Computed values

At the ωB97X-D3(BJ) level, the transition state of the gas-phase protolysis Ta(CH3O)4(NH2) + NH3 → Ta(CH3O)3(NH2)2 + CH3OH (singlet path) shows a modulus of the imaginary frequency ω‡ of 866 1/cm and a q$_{Hirshfeld}$ (first reactant fragment) of -0.01 e.
At the ωB97X-D3(BJ) level, the transition state of the gas-phase protolysis Pt(acac)2 + HN(CH3)2 → Pt(N(CH3)2)(acac) + Hacac (singlet path; Hacac: acetylacetone (enol), acac: acetylacetonate) shows a modulus of the imaginary frequency ω‡ of 82 1/cm and a q$_{Hirshfeld}$ (first reactant fragment) of 0.07 e.
At the ωB97X-D3(BJ) level, the gas-phase insertion TS for GeH$_{4}$ + SiHCl → GeH$_{3}$SiH$_{2}$Cl (singlet path) shows a modulus of the imaginary frequency ω‡ of 502 1/cm and a q$_{Hirshfeld}$ (first reactant fragment) of 0.13 e.
At the ωB97X-D3(BJ) level, the transition state of the gas-phase protolysis Ni(CH2CHCH2)Cp + HN(CH3)2 → Ni(N(CH3)2)Cp + CH3CHCH2 (singlet path) shows a modulus of the imaginary frequency ω‡ of 1287 1/cm and a q$_{Hirshfeld}$ (first reactant fragment) of -0.02 e.
At the B3LYP-D4/C-PCM level, the second transition state in the aqueous cleavage of the Al-Sb bond of Al(OH)2(H2O)-SbH2 (a cluster model of AlSb) by acid hydrolysis with H3O⁺ (3 further explicit waters, etchant at 1 mol/L, hydrolysis; at this point: H transfer) shows a modulus of the imaginary frequency ω$_{i}$ of 1279 1/cm.
At the ωB97X-D3(BJ) level, the transition state of the gas-phase ligand exchange GaH2(CH3) + SiH4 → GaH3 + SiH3CH3 (singlet path) shows a modulus of the imaginary frequency ω‡ of 429 1/cm, a Ga–Si distance for the extra bond between the two reactants of 2.61 Å, a Mayer bond order of the additional Ga–Si bond between the two reactants of 0.34 and a q$_{Hirshfeld}$ (first reactant fragment) of 0.02 e.
At the ωB97X-D3(BJ) level, the gas-phase TS for protolytic formation of MoO$_{2}$(CH$_{3}$O)$_{2}$ from MoO$_{2}$(CH$_{3}$O)Cl and CH$_{3}$OH with release of HCl (singlet path) shows a modulus of the imaginary frequency ω‡ of 625 1/cm and a q$_{Hirshfeld}$ (first reactant fragment) of -0.06 e.
According to ωB97X-D3(BJ), the transition state of the gas-phase abstraction Cu(hfac)(cod) + OH → Cu(cyclo[CH2CH2CHCHCH2CHCHCH])(hfac) + H2O (doublet path; cod: 1,5-cyclooctadiene, hfac: hexafluoroacetylacetonate) has a modulus of the imaginary frequency ω‡ of 1547 1/cm, a Cu–O distance for the extra bond between the two reactants of 1.92 Å, a Mayer bond order of the additional Cu–O bond between the two reactants of 0.66, a q$_{Hirshfeld}$ (first reactant fragment) of 0.22 e and a net unpaired spin population on the atoms from the first reactant of 0.88.